Relaxed structures from a DFT study of Si on Ga's site next to a vacancy of Ga in GaAs (F-43m)

They can include metastable forms and reference structures, such as a clean host or a free molecule. Learned potentials proposed many of the starting structures, and made any amorphous part.

A periodic cell (As128Ga126Si), relaxed in HSE06:
255
Lattice="-11.3671 11.3671 11.3671 11.3671 -11.3671 11.3671 11.3671 11.3671 -11.3671" pbc="T T T"
As 9.961 12.755 -9.96
Ga 11.338 8.541 -8.53
Ga 8.516 11.341 -8.516
As 7.097 7.098 -7.098
As 12.783 7.127 -7.12
As 9.938 9.946 -7.087
As 7.109 12.789 -7.109
Ga 11.361 5.694 -5.693
Ga 8.514 8.515 -5.673
Ga 5.684 11.363 -5.684
As 12.785 4.271 -4.27
As 4.256 7.085 -4.256
As 9.935 7.094 -4.257
As 7.097 9.942 -4.257
As 12.785 9.946 -4.258
As 4.264 12.79 -4.265
Ga 2.851 17.061 -2.851
Ga 17.045 2.849 -2.848
Ga 2.836 5.647 -2.836
Ga 8.502 5.66 -2.845
Ga 14.206 5.687 -2.845
Ga 5.674 8.511 -2.841
Ga 11.358 8.521 -2.841
Ga 2.844 11.365 -2.844
Ga 8.521 11.364 -2.839
Ga 5.685 14.212 -2.843
As 12.785 1.424 -1.422
As 18.463 1.425 -1.422
As 4.233 4.196 -1.431
As 9.944 4.262 -1.422
As 15.627 4.265 -1.422
As 1.423 7.094 -1.423
As 7.087 7.083 -1.419
As 12.787 7.106 -1.422
As 4.262 9.942 -1.421
As 9.939 9.941 -1.419
As 1.423 12.789 -1.423
As 7.103 12.79 -1.419
As 4.262 15.637 -1.423
As 1.421 18.474 -1.421
Ga 2.755 2.756 -0.052
Ga 5.683 0.025 -0.016
Ga 11.367 -0.001 0.004
Ga 17.042 0.004 -0.001
Si 0.011 0.076 -0.011
Ga 8.518 2.838 -0.01
Ga 14.205 2.845 -0.001
Ga 5.653 5.641 -0.018
Ga -0.002 5.681 0.002
Ga 11.364 5.685 -0.002
Ga 2.839 8.518 -0.003
Ga 8.513 8.513 -0.004
Ga 0.001 11.367 -0.001
Ga 5.682 11.366 -0.001
Ga 11.363 11.366 0
Ga 2.843 14.212 -0.003
Ga 0 17.051 0
As 1.359 -1.358 1.381
As 12.786 -1.426 1.428
As 18.454 -1.421 1.429
As 4.257 1.437 1.406
As 9.945 1.427 1.421
As 15.624 1.422 1.423
As 1.427 4.25 1.402
As 7.103 4.261 1.418
As 12.786 4.269 1.423
As -1.419 7.106 1.419
As 4.264 7.093 1.413
As 9.945 7.106 1.421
As 1.425 9.946 1.419
As 7.105 9.944 1.421
As -1.421 12.788 1.421
As 4.263 12.79 1.42
As 1.421 15.633 1.419
As -1.425 18.467 1.425
Ga 5.681 -2.83 2.835
Ga 2.842 0.035 2.827
Ga 8.527 0.005 2.84
Ga 14.206 -0.003 2.846
Ga 0.025 2.846 2.835
Ga 5.681 2.844 2.837
Ga 11.366 2.849 2.846
Ga 17.049 2.841 2.839
Ga -2.839 5.687 2.839
Ga 2.842 5.675 2.832
Ga 8.523 5.685 2.84
Ga 14.214 5.69 2.842
Ga 0.002 8.528 2.84
Ga 5.683 8.52 2.837
Ga 11.37 8.532 2.838
Ga -2.848 11.372 2.847
Ga 2.844 11.367 2.843
Ga 8.527 11.372 2.841
Ga -0.002 14.21 2.841
Ga 5.682 14.215 2.839
Ga -2.849 17.045 2.849
Ga 2.836 17.067 2.83
Ga 11.371 -2.854 2.854
Ga 17.04 -2.852 2.853
As 4.246 -1.414 4.247
As 7.101 -4.257 4.257
As 9.946 -1.423 4.262
As 15.624 -1.425 4.269
As 1.422 1.425 4.271
As 7.105 1.426 4.261
As 12.786 1.423 4.264
As -1.421 4.251 4.251
As 4.266 4.266 4.264
As 9.949 4.278 4.272
As 15.632 4.264 4.261
As -4.258 7.107 4.258
As 1.423 7.1 4.256
As 7.11 7.11 4.266
As 12.792 7.12 4.266
As -1.417 9.948 4.258
As 4.269 9.945 4.265
As 9.955 9.952 4.266
As -4.268 12.786 4.267
As 1.421 12.789 4.26
As 7.106 12.793 4.262
As -1.422 15.629 4.264
As 4.26 15.643 4.254
Ga 5.682 -5.678 5.68
Ga 14.208 -2.856 5.693
Ga 2.839 -2.834 5.682
Ga 8.53 -2.847 5.685
Ga 0 0.004 5.693
Ga 5.679 0.004 5.676
Ga 11.368 -0.001 5.685
Ga -2.839 2.841 5.685
Ga 2.848 2.849 5.69
Ga 8.528 2.849 5.685
Ga 14.21 2.845 5.682
Ga -5.678 5.687 5.678
Ga 0.003 5.679 5.676
Ga 5.687 5.689 5.685
Ga 11.374 5.707 5.696
Ga -2.841 8.534 5.681
Ga 2.842 8.525 5.681
Ga 8.533 8.538 5.686
Ga -5.737 11.446 5.736
Ga -0.004 11.371 5.684
Ga 5.692 11.371 5.688
Ga -2.854 14.21 5.683
Ga 2.838 14.216 5.677
Ga -5.688 17.03 5.688
As 7.104 -7.101 7.101
As 4.26 -4.258 7.101
As 9.954 -4.274 7.103
As 7.102 -1.422 7.098
As 12.788 -1.425 7.105
As -1.423 1.422 7.11
As 4.267 1.424 7.107
As 9.947 1.423 7.104
As -4.261 4.264 7.102
As 1.422 4.265 7.107
As 7.114 4.276 7.107
As 12.79 4.27 7.105
As -7.096 7.111 7.096
As -1.419 7.104 7.096
As 4.266 7.109 7.107
As 9.964 7.146 7.126
As 1.42 9.947 7.101
As -4.262 9.966 7.077
As 7.12 9.954 7.121
As -1.426 12.789 7.103
As 4.26 12.791 7.1
As -4.292 15.598 7.114
Ga -5.774 14.114 8.449
Ga 8.535 -5.692 8.525
Ga 5.686 -2.843 8.525
Ga 11.37 -2.849 8.528
Ga 2.843 0.002 8.529
Ga 8.524 0 8.523
Ga 0.001 2.845 8.529
Ga 5.691 2.849 8.529
Ga 11.37 2.845 8.524
Ga -2.842 5.69 8.521
Ga 2.845 5.687 8.528
Ga 8.538 5.7 8.531
Ga 0 8.524 8.523
Ga 5.685 8.533 8.528
Ga -5.675 8.553 8.496
Ga 11.419 8.581 8.545
Ga -2.851 11.364 8.526
Ga 2.838 11.369 8.524
Ga 8.54 11.402 8.525
Ga -0.005 14.211 8.519
Ga 11.42 -8.611 8.611
As 9.965 -7.117 9.94
As 7.111 -4.267 9.943
As 4.266 -1.42 9.947
As 9.948 -1.421 9.942
As 1.422 1.424 9.949
As 7.107 1.422 9.946
As -1.424 4.269 9.948
As 4.27 4.271 9.948
As 9.948 4.266 9.946
As -4.266 7.119 9.942
As 1.422 7.106 9.947
As -1.418 9.949 9.943
As 4.258 9.946 9.949
As -7.089 9.969 9.923
As -9.878 12.535 9.879
As -4.271 12.802 9.926
As 7.12 7.127 9.951
As 9.987 10.009 10.008
Ga 8.532 -8.521 11.342
Ga -8.545 8.579 11.317
Ga 5.691 -5.688 11.364
Ga 2.844 -2.843 11.366
Ga 8.527 -2.839 11.365
Ga 5.683 0.004 11.371
Ga -2.847 2.849 11.368
Ga 2.849 2.844 11.372
Ga 8.526 2.843 11.369
Ga -5.696 5.707 11.36
Ga 0.002 5.685 11.37
Ga 5.693 5.694 11.373
Ga -2.839 8.532 11.365
Ga 2.84 8.521 11.375
Ga 8.531 8.541 11.396
As 7.116 -7.116 12.788
As 4.271 -4.264 12.786
As 1.424 -1.418 12.785
As 7.109 -1.419 12.784
As -1.421 1.427 12.788
As 4.264 1.422 12.793
As -4.272 4.278 12.785
As 1.422 4.263 12.789
As 7.103 4.262 12.789
As -7.126 7.145 12.772
As -1.421 7.106 12.789
As 4.257 7.094 12.799
As -4.266 9.952 12.78
Ga 5.686 -2.834 14.208
Ga 2.841 -0.003 14.218
Ga 0.01 2.838 14.215
Ga 5.684 2.843 14.221
Ga -2.84 5.685 14.211
Ga 2.845 5.66 14.232
As 4.29 -1.401 15.628
As 1.44 1.436 15.637
As -1.418 4.261 15.631
As 1.419 7.083 15.647
As 4.253 4.232 15.658
Ga 2.871 -2.814 17.043
Ga 0.017 0.024 17.051
Ga 2.918 2.747 17.139
Ga -2.837 2.844 17.053
Ga 0.018 5.641 17.081
As 1.448 -1.395 18.457
As -1.405 1.437 18.477
As 1.431 4.196 18.501
As 4.1 1.197 18.631

A periodic cell (As128Ga126Si, net moment 2 μB), relaxed in HSE06:
255
Lattice="-11.3671 11.3671 11.3671 11.3671 -11.3671 11.3671 11.3671 11.3671 -11.3671" pbc="T T T"
As 9.958 12.755 -9.958
Ga 11.339 8.542 -8.533
Ga 8.514 11.341 -8.515
As 7.096 7.095 -7.097
As 12.783 7.127 -7.121
As 9.938 9.944 -7.088
As 7.107 12.788 -7.108
Ga 11.361 5.693 -5.694
Ga 8.514 8.514 -5.673
Ga 5.683 11.362 -5.684
As 12.785 4.27 -4.271
As 4.255 7.085 -4.255
As 9.934 7.092 -4.258
As 7.097 9.941 -4.257
As 12.785 9.945 -4.259
As 4.264 12.79 -4.264
As 9.944 12.788 -4.257
Ga 2.851 17.062 -2.852
Ga 17.045 2.848 -2.849
Ga 2.836 5.647 -2.836
Ga 8.501 5.659 -2.844
Ga 14.206 5.687 -2.846
Ga 5.674 8.511 -2.841
Ga 11.358 8.52 -2.84
Ga 2.843 11.365 -2.843
Ga 8.52 11.364 -2.839
Ga 5.684 14.212 -2.842
As 12.785 1.424 -1.422
As 18.463 1.424 -1.422
As 4.229 4.197 -1.426
As 9.944 4.261 -1.421
As 15.627 4.264 -1.423
As 1.422 7.093 -1.423
As 7.086 7.083 -1.419
As 12.786 7.105 -1.422
As 4.262 9.942 -1.42
As 9.938 9.941 -1.419
As 1.423 12.789 -1.423
As 7.102 12.79 -1.42
As 4.261 15.637 -1.423
As 1.422 18.477 -1.423
Ga 11.366 -0.002 0.003
Ga 17.041 0.003 0
Si 0.009 0.079 -0.009
Ga 2.752 2.757 -0.045
Ga 8.519 2.838 -0.007
Ga 14.205 2.845 0
Ga 5.653 5.641 -0.016
Ga -0.003 5.681 0.003
Ga 11.364 5.684 -0.002
Ga 2.839 8.517 -0.002
Ga 8.513 8.513 -0.003
Ga 0.001 11.367 -0.001
Ga 5.682 11.366 0
Ga 11.363 11.365 0
Ga 2.843 14.212 -0.003
Ga 0.001 17.053 -0.002
As 1.36 -1.358 1.377
As 12.786 -1.426 1.428
As 18.454 -1.423 1.428
As 4.257 1.434 1.404
As 9.946 1.426 1.422
As 15.624 1.421 1.423
As 1.425 4.253 1.406
As 7.103 4.26 1.419
As 12.786 4.268 1.424
As -1.42 7.107 1.42
As 4.263 7.093 1.414
As 9.945 7.105 1.422
As 1.425 9.945 1.419
As 7.106 9.944 1.423
As -1.421 12.788 1.42
As 4.263 12.79 1.42
As 1.421 15.634 1.418
As -1.425 18.467 1.424
Ga 5.68 -2.83 2.833
Ga 2.841 0.034 2.826
Ga 8.523 0.004 2.838
Ga 14.205 -0.003 2.846
Ga 0.023 2.846 2.837
Ga 5.68 2.842 2.836
Ga 11.366 2.849 2.847
Ga 17.048 2.841 2.84
Ga -2.839 5.686 2.839
Ga 2.842 5.676 2.835
Ga 8.523 5.685 2.841
Ga 14.213 5.69 2.843
Ga 0.002 8.527 2.84
Ga 5.683 8.52 2.838
Ga 11.369 8.53 2.84
Ga -2.847 11.37 2.846
Ga 2.845 11.367 2.842
Ga 8.529 11.371 2.844
Ga -0.002 14.21 2.841
Ga 5.682 14.215 2.839
Ga -2.85 17.045 2.849
Ga 2.836 17.071 2.826
Ga 11.37 -2.855 2.854
Ga 17.039 -2.853 2.853
As 4.245 -1.414 4.246
As 7.1 -4.257 4.257
As 9.944 -1.423 4.261
As 15.623 -1.426 4.269
As 1.421 1.424 4.271
As 7.104 1.426 4.261
As 12.786 1.423 4.264
As -1.422 4.251 4.252
As 4.266 4.265 4.263
As 9.95 4.278 4.272
As 15.632 4.264 4.261
As -4.258 7.105 4.258
As 1.423 7.101 4.258
As 7.11 7.11 4.267
As 12.793 7.12 4.267
As -1.417 9.948 4.258
As 4.269 9.945 4.265
As 9.958 9.952 4.27
As -4.267 12.785 4.267
As 1.421 12.789 4.26
As 7.105 12.793 4.262
As -1.423 15.629 4.264
As 4.259 15.644 4.251
Ga 5.682 -5.679 5.679
Ga 14.208 -2.856 5.692
Ga 2.839 -2.835 5.681
Ga 8.528 -2.847 5.684
Ga 0 0.003 5.692
Ga 5.679 0.003 5.675
Ga 11.366 -0.002 5.684
Ga -2.84 2.841 5.685
Ga 2.848 2.848 5.689
Ga 8.528 2.849 5.685
Ga 14.209 2.845 5.683
Ga -5.68 5.687 5.679
Ga 0.003 5.678 5.677
Ga 5.687 5.688 5.685
Ga 11.374 5.709 5.696
Ga -2.84 8.531 5.68
Ga 2.843 8.525 5.682
Ga 8.534 8.537 5.687
Ga -5.729 11.428 5.728
Ga -0.003 11.371 5.683
Ga 5.692 11.37 5.688
Ga -2.854 14.208 5.685
Ga 2.839 14.217 5.675
Ga -5.69 17.028 5.69
As 7.104 -7.102 7.1
As 4.26 -4.259 7.1
As 9.953 -4.274 7.103
As 7.102 -1.422 7.098
As 12.787 -1.425 7.105
As 4.267 1.424 7.107
As 9.947 1.423 7.104
As -4.262 4.264 7.102
As 1.422 4.265 7.107
As 7.116 4.278 7.108
As 12.79 4.27 7.105
As -7.096 7.112 7.095
As -1.419 7.102 7.097
As 4.267 7.109 7.107
As 9.97 7.153 7.127
As 1.42 9.947 7.102
As -4.26 9.959 7.079
As 7.121 9.953 7.121
As -1.425 12.788 7.104
As 4.26 12.791 7.099
As -4.294 15.595 7.115
As -7.248 12.574 7.247
Ga 8.532 -5.691 8.525
Ga 5.685 -2.842 8.524
Ga 11.369 -2.85 8.528
Ga 2.843 0.002 8.529
Ga 8.524 0 8.522
Ga 0 2.845 8.529
Ga 11.37 2.845 8.524
Ga 5.692 2.85 8.528
Ga -2.844 5.69 8.521
Ga 2.845 5.687 8.528
Ga 8.542 5.704 8.531
Ga 0 8.524 8.523
Ga 5.686 8.533 8.528
Ga -5.683 8.555 8.503
Ga 11.435 8.593 8.538
Ga -2.85 11.363 8.524
Ga 2.838 11.369 8.524
Ga 8.541 11.401 8.526
Ga -5.768 14.115 8.469
Ga -0.005 14.211 8.519
Ga 11.412 -8.61 8.615
As 9.961 -7.114 9.941
As 7.109 -4.267 9.943
As 4.265 -1.421 9.946
As 9.948 -1.422 9.942
As 1.421 1.424 9.949
As 7.107 1.422 9.945
As -1.424 4.268 9.947
As 4.27 4.271 9.948
As 9.949 4.267 9.946
As -4.268 7.12 9.941
As 1.421 7.105 9.947
As -1.419 9.948 9.944
As 4.258 9.945 9.949
As -7.113 9.998 9.883
As -9.884 12.543 9.884
As -4.269 12.796 9.932
As 7.121 7.127 9.951
As 9.99 10.009 10.006
Ga 8.53 -8.521 11.343
Ga -8.539 8.591 11.301
Ga -5.695 11.381 11.341
Ga 5.69 -5.689 11.364
Ga 2.843 -2.843 11.366
Ga 8.526 -2.84 11.364
Ga 5.683 0.004 11.37
Ga -2.848 2.849 11.368
Ga 2.848 2.844 11.371
Ga 8.526 2.843 11.369
Ga -5.697 5.708 11.36
Ga 0.001 5.684 11.37
Ga 5.693 5.694 11.372
Ga -2.841 8.53 11.364
Ga 2.84 8.52 11.376
Ga 8.533 8.542 11.394
As 7.114 -7.116 12.789
As 4.27 -4.265 12.785
As 1.423 -1.419 12.785
As 7.108 -1.419 12.784
As -1.422 1.426 12.788
As 4.263 1.421 12.791
As -4.273 4.278 12.784
As 1.421 4.261 12.79
As 7.102 4.262 12.789
As -1.422 7.105 12.789
As 4.257 7.092 12.8
As -7.128 7.151 12.765
As -4.27 9.952 12.776
Ga 5.686 -2.836 14.206
Ga 2.842 -0.004 14.217
Ga 0.007 2.838 14.214
Ga 5.682 2.841 14.22
Ga -2.841 5.685 14.211
Ga 2.843 5.659 14.232
As 4.287 -1.408 15.626
As 1.434 1.43 15.635
As -1.419 4.26 15.631
As 1.418 7.083 15.647
As 4.252 4.228 15.66
Ga 2.862 -2.81 17.05
Ga 0.027 0.013 17.063
Ga 2.898 2.749 17.133
Ga -2.837 2.842 17.054
Ga 0.015 5.641 17.081
As 1.489 -1.364 18.483
As -1.404 1.434 18.477
As 1.426 4.197 18.504

A periodic cell (As128Ga126Si, charge -1, net moment 1 μB), relaxed in HSE06:
255
Lattice="-11.3671 11.3671 11.3671 11.3671 -11.3671 11.3671 11.3671 11.3671 -11.3671" pbc="T T T"
Ga 11.372 8.528 -8.52
Ga 8.527 11.373 -8.524
As 12.79 7.104 -7.101
As 9.947 9.949 -7.103
As 7.102 12.792 -7.101
Ga 5.68 5.685 -5.677
Ga 11.366 5.681 -5.683
Ga 8.526 8.519 -5.688
Ga 5.68 11.365 -5.679
As 7.102 4.263 -4.259
As 4.26 7.104 -4.26
As 9.947 7.104 -4.261
As 7.103 9.939 -4.264
As 7.101 15.63 -4.263
As 4.258 18.462 -4.258
As 4.251 12.778 -4.248
Ga 5.677 2.847 -2.836
Ga 2.824 5.706 -2.822
Ga 8.524 5.684 -2.837
Ga 14.209 5.68 -2.847
Ga 5.675 8.527 -2.831
Ga 11.369 8.527 -2.84
Ga 2.828 11.327 -2.823
Ga 8.524 11.367 -2.846
Ga 5.68 14.203 -2.839
Ga 2.836 17.034 -2.832
As 1.422 1.425 -1.421
As 7.102 1.42 -1.421
As 18.468 1.426 -1.424
As 4.258 4.269 -1.42
As 9.949 4.263 -1.42
As 15.635 4.268 -1.421
As 1.418 7.137 -1.416
As 7.103 7.102 -1.418
As 12.797 7.11 -1.421
As 4.254 9.921 -1.401
As 9.944 9.946 -1.42
As 1.423 12.747 -1.393
As 7.104 12.784 -1.42
As 4.252 15.611 -1.411
Ga 0.002 0.005 0.003
Ga 5.681 -0.003 0.001
Ga 17.05 0.005 -0.004
Ga 8.525 2.842 0.002
Ga 14.211 2.845 -0.004
Ga 2.839 2.851 0.005
Ga 0.004 5.714 -0.003
Ga 5.672 5.693 0.008
Ga 11.372 5.687 -0.001
Ga 8.519 8.527 0.004
Ga 5.666 11.367 -0.003
Ga 11.365 11.365 0.002
Ga 2.83 14.174 0.03
Ga -0.001 17.025 0.033
Ga 5.68 17.043 0.002
Ga 2.835 19.881 0.001
Ga 2.766 8.588 0.084
As 1.29 10.138 1.24
As 1.423 -1.42 1.422
As 7.104 -1.422 1.422
As 12.79 -1.423 1.423
As 18.471 -1.416 1.422
As -1.419 1.428 1.423
As 4.262 1.422 1.421
As 9.948 1.419 1.422
As 15.631 1.425 1.422
As 1.42 4.274 1.42
As 7.103 4.263 1.421
As 12.791 4.264 1.422
As -1.407 7.148 1.406
As 4.251 7.115 1.416
As 9.946 7.103 1.422
As 7.096 9.945 1.422
As 12.788 9.942 1.424
As 4.255 12.764 1.446
As 9.942 12.785 1.422
As 1.413 15.61 1.443
As 7.104 15.628 1.424
As -1.42 18.474 1.424
As 4.26 18.468 1.423
Ga 0.083 8.621 2.739
Ga 5.683 -2.843 2.845
Ga 11.365 -2.841 2.848
Ga 17.051 -2.84 2.843
Ga 2.846 0.001 2.846
Ga 8.53 -0.005 2.848
Ga 14.212 0.002 2.844
Ga 5.685 2.842 2.844
Ga 11.371 2.839 2.844
Ga 0.008 2.853 2.843
Ga 17.052 2.851 2.844
Ga -2.818 5.716 2.817
Ga 2.842 5.698 2.844
Ga 8.525 5.68 2.845
Ga 14.214 5.685 2.843
Ga 5.67 8.521 2.846
Ga 11.366 8.518 2.848
Ga 2.778 11.272 2.783
Ga 8.518 11.359 2.844
Ga -0.094 14.165 2.776
Ga 5.676 14.197 2.836
Ga -2.819 17.039 2.847
Ga 2.838 17.042 2.843
As 1.411 7.134 4.233
As -1.409 9.977 4.196
As 1.4 12.781 4.205
As 7.103 -4.258 4.27
As 12.788 -4.265 4.264
As 4.266 -1.418 4.269
As 9.946 -1.422 4.273
As 15.627 -1.425 4.265
As 1.429 1.425 4.27
As 7.104 1.418 4.264
As 12.787 1.417 4.267
As -1.421 4.275 4.254
As 4.262 4.263 4.263
As 9.946 4.256 4.266
As 15.622 4.261 4.276
As -4.255 7.111 4.254
As 7.106 7.102 4.264
As 12.786 7.094 4.274
As 9.944 9.938 4.271
As 4.258 9.95 4.26
As -4.243 12.779 4.25
As 7.104 12.786 4.264
As -1.416 15.621 4.267
As 4.26 15.624 4.261
Ga -2.821 8.56 5.637
Ga -0.004 11.374 5.645
Ga 2.809 14.19 5.646
Ga 11.361 -5.679 5.691
Ga 2.845 -2.842 5.687
Ga 8.523 -2.84 5.707
Ga 14.199 -2.839 5.695
Ga 0.005 0.003 5.686
Ga 5.694 -0.004 5.697
Ga 11.378 -0.007 5.701
Ga 2.856 2.844 5.697
Ga 8.533 2.827 5.69
Ga 14.196 2.833 5.704
Ga -2.838 2.852 5.678
Ga -5.678 5.69 5.678
Ga 0.007 5.707 5.66
Ga 5.681 5.685 5.682
Ga 11.364 5.666 5.699
Ga 2.84 8.524 5.668
Ga 8.522 8.512 5.696
Ga -5.675 11.369 5.675
Ga 5.675 11.362 5.677
Ga 11.365 11.365 5.688
Ga -2.848 14.211 5.683
Ga 8.522 14.207 5.683
Ga 5.679 17.046 5.682
As 12.794 -7.098 7.105
As 4.264 -4.261 7.107
As 9.95 -4.26 7.112
As 1.426 -1.418 7.109
As 7.111 -1.402 7.131
As 12.769 -1.449 7.121
As -1.421 1.425 7.102
As 4.284 1.423 7.127
As 9.924 1.392 7.114
As 12.76 4.235 7.146
As 1.417 4.271 7.095
As 7.104 4.258 7.101
As -1.423 7.121 7.083
As 4.259 7.106 7.102
As 9.943 7.083 7.127
As -4.257 9.944 7.093
As 7.105 9.949 7.105
As 12.788 9.941 7.107
As 1.414 9.952 7.086
As -7.101 12.787 7.101
As -1.42 12.785 7.096
As 4.248 12.79 7.088
As 1.421 15.624 7.098
As 7.102 15.628 7.104
Ga 11.366 -8.516 8.527
Ga 8.521 -5.676 8.522
Ga 5.698 -2.847 8.528
Ga 2.852 0 8.534
Ga 0.001 2.848 8.521
Ga -2.839 5.694 8.511
Ga 2.836 5.688 8.519
Ga 8.5 5.668 8.543
Ga -5.681 8.525 8.518
Ga 0 8.533 8.511
Ga 5.676 8.532 8.518
Ga 11.366 8.52 8.531
Ga -8.525 11.368 8.525
Ga -2.843 11.37 8.518
Ga 2.833 11.366 8.511
Ga 8.524 11.37 8.527
Ga -0.004 14.207 8.519
Ga 5.672 14.207 8.513
Ga 11.278 -2.792 8.597
Ga 8.621 -0.099 8.606
Ga 11.336 2.764 8.571
Ga 5.707 2.853 8.553
As 9.949 -7.094 9.947
As 1.419 1.421 9.946
As -1.423 4.268 9.94
As 4.252 4.262 9.945
As -4.266 7.101 9.943
As 1.417 7.109 9.942
As 7.099 7.116 9.947
As -7.109 9.939 9.944
As -1.423 9.946 9.942
As 9.948 9.948 9.949
As 4.258 9.951 9.943
As 1.421 12.789 9.943
As 7.128 -4.243 9.954
As 4.289 -1.404 9.952
As 7.172 1.456 9.992
As 9.886 4.21 10.009
As 12.77 7.083 9.952
As 10.142 -1.249 10.094
Ga 8.622 -2.761 11.276
Ga 5.676 5.687 11.344
Ga 8.527 -8.515 11.363
Ga 5.7 -5.669 11.359
Ga 2.859 -2.832 11.368
Ga 5.717 0.005 11.4
Ga -2.844 2.843 11.364
Ga 2.837 2.839 11.372
Si 8.54 2.812 11.444
Ga -0.003 5.687 11.365
Ga -2.843 8.525 11.366
Ga 2.843 8.524 11.364
Ga 8.527 8.531 11.371
Ga 0.002 11.365 11.365
As 10.029 1.368 12.563
As 7.11 -7.093 12.791
As 4.272 -4.259 12.79
As 7.147 -1.424 12.774
As 4.258 1.417 12.79
As 7.122 4.241 12.752
As 1.416 4.263 12.788
As -1.422 7.106 12.79
As 4.268 7.098 12.789
Ga 8.577 0.083 14.114
Ga 5.709 -2.827 14.191
Ga 2.84 -0.005 14.216
Ga -0.006 2.84 14.211
Ga 5.69 2.815 14.214
Ga -2.845 5.686 14.213
Ga 2.838 5.682 14.21
As 4.27 -1.426 15.626
As 1.419 1.421 15.633
As -1.422 4.263 15.631
As 4.274 4.263 15.619
As 7.103 7.092 15.619
Ga 2.846 -2.845 17.051
Ga 2.845 2.845 17.05
As -1.42 1.423 18.474
